DFT results

| Compound | Symmetry | Case | Theory | Remark | Result | measured |
|---|---|---|---|---|---|---|
| In₃Pd₂ | P-3m1, trigonal | - | HSE06 | - | density of states within about 0.4 eV of the Fermi level 0.225 states/eV per atom | - |
| ordered Sn₀.₂₅Si₀.₂₅Ge₀.₅C | I2₁2₁2₁, orthorhombic | - | PET-OMat-S (machine-learned potential) | - | volume 13 Å³ per atom | - |
| Ag₃LiO₆Ru₂ | C2/m, monoclinic | (010) surface plane, t_film = 8.9 Å | BEEF-vdW | doubtful: it includes the strain energy of another functional's geometry | surface energy 1.0 J/m² | - |
| S₃Sc₂Zr | P6₃/mmc, hexagonal | Hf incorporated on the Zr sublattice, 1 in every 6 substituted | r2SCAN | - | density of states within about 0.4 eV of the Fermi level 0.429 states/eV per atom | - |
| ordered Mg₀.₄Hg₀.₆S₀.₈Se₀.₂ | I-4m2, tetragonal | - | PBEsol | - | hole mass (harmonic mean over directions) 0.241 m_e | - |
| Ag₄Ba₂InSn₃ | P-4m2, tetragonal | neutral missing Sn atom (5-fold site), vs. pure elements, 30 atoms/cell | SevenNet-0 (machine-learned potential) | - | formation energy 1.4 eV | - |
| Heusler Co₂MnSi | Fm-3m, cubic | Ta incorporated on the Mn sublattice, 1 in every 8 substituted | PET-OMat-S (machine-learned potential) | - | substitution energy 0.3 eV | - |
| Hf₂In₃Mg | P4/mmm, tetragonal | (110) surface plane, t_film = 4.4 Å | r2SCAN | - | mean distance to the nearest neighbour 3.074 Å; distance between the film's outermost nuclei 2.425 Å; shortest distance between two atoms 2.997 Å | - |
| LaO₃Sc | P2₁/m, monoclinic | (001) surface plane, t_film = 12.8 Å | HSE06 | - | surface energy 0.6 J/m² | - |
| AgGaLaSc | F-43m, cubic | - | HSE06 | doubtful: it includes the strain energy of another functional's geometry | formation energy -0.4 eV per atom | - |
| ordered Ba₀.₅Sr₁.₅NiBiO₆ | P-4m2, tetragonal | - | r2SCAN | - | density 7.192 g/cm³; mean distance to the nearest neighbour 2.113 Å; lattice constant a 5.690 Å; lattice constant c 8.040 Å; mean distance from Ba to its 12 nearest neighbours 2.878 Å; mean distance from Sr to its 12 nearest neighbours 2.836 Å | - |
| Pd₃Sc₂Sn₂ | R3m, rhombohedral | (11-20) surface plane, t_film = 9.1 Å | r²SCAN+SOC | doubtful: it includes the strain energy of another functional's geometry | surface energy 1.3 J/m² | - |
| Cd₂HgS₂Se | Cmc2₁, orthorhombic | - | HSE06 | - | calculated band gap 1.4 eV | - |
| AuSe₅Y₆ | C2/m, monoclinic | - | SOGGA | - | density of states within about 0.4 eV of the Fermi level 0.402 states/eV per atom | - |
| HfMoS₂Te₂ | P-6m2, hexagonal | Bi incorporated on the Te sublattice, 12.5% Bi-doped | HLE17 | - | density of states within about 0.4 eV of the Fermi level 0.527 states/eV per atom | - |
| AgF₅Rh | C2/c, monoclinic | neutral missing F atom (site 2 of 3), calculated in a cell of 28 atoms | r2SCAN | - | largest shift of a host atom 0.296 Å | - |
| LuZnSn2 | P4/nmm | (100) surface, 4.3 Å film | vdW-DF2 | - | work function 4.3 eV | - |
| CuNbSe₂ | P6₃mc, hexagonal | (11-20) surface plane, t_film = 5.3 Å | r2SCAN | - | surface energy 0.8 J/m² | - |
| wurtzite CdO | - | (10-10) surface plane, t_film = 12.6 Å | HISS | doubtful: it includes the strain energy of another functional's geometry | surface energy 0.9 J/m² | CdO (Fm-3m): mean surface energy = 0.5 J/m² (rough surface enthalpy from heat of dissolution of powder, heat of solution calorimetry) |
| Ruddlesden-Popper Ba₂O₄Sn | I4/mmm, tetragonal | Ge incorporated on the O sublattice (next to 1 Sn), 1 in every 20 substituted | PBEsol | - | substitution energy 7.4 eV | - |
| B11 AuTi | - | Zn incorporated on the Au sublattice, 1 in every 16 substituted | r2SCAN | - | substitution energy 0.5 eV | - |
| Rh3Zn | R-3m | - | HSE06 | - | density of states within about 0.4 eV of the Fermi level 0.608 states/eV per atom | - |
| Pd₂Sc₂Sn | P4/mbm, tetragonal | Pb incorporated on the Sn sublattice, 1 in every 6 substituted | PET-OMat-S (machine-learned potential) | - | substitution energy 0.5 eV | - |
| La5Co2Sn | Fmmm | - | HSE06 | - | density of states within about 0.4 eV of the Fermi level 0.775 states/eV per atom | - |
| Ba₂MgO₃ | C2/c, monoclinic | (001) surface plane, t_film = 12.5 Å | HSE06 | - | surface energy 0.7 J/m² | - |
| AlLa₂Ru₂ | Immm, orthorhombic | neutral missing Ru atom, vs. pure elements, 35 atoms/cell | r2SCAN | - | formation energy 0.8 eV | - |
| LaCoNiAs2 | Cmme | - | HSE06 | - | density of states within about 0.4 eV of the Fermi level 0.346 states/eV per atom | - |
| AgHfSc | Pnma, orthorhombic | (110) surface plane, t_film = 8.5 Å | r²SCAN+D3(BJ)-ATM | - | surface energy 1.8 J/m² | - |
| BrO₂SrTl | P2₁/m, monoclinic | (010) surface plane, t_film = 6.5 Å | HSE06 | - | ionization energy 6.2 eV | - |
| F₂Fe | Pa-3, cubic | - | PBEsol+DMFT | - | largest lasting moment of a d shell in the paramagnet 3.923 μB; largest instantaneous moment of a d shell 3.933 μB | - |
| FeIr₆W | P4/mmm, tetragonal | neutral missing W atom, vs. pure elements, 32 atoms/cell | r2SCAN | - | formation energy 4.2 eV | - |
| Pb₃SeZr₅ | P6₃/mcm, hexagonal | neutral interstitial Pb, calculated in a cell of 36 atoms | r2SCAN | - | density of states within about 0.4 eV of the Fermi level 0.467 states/eV per atom | - |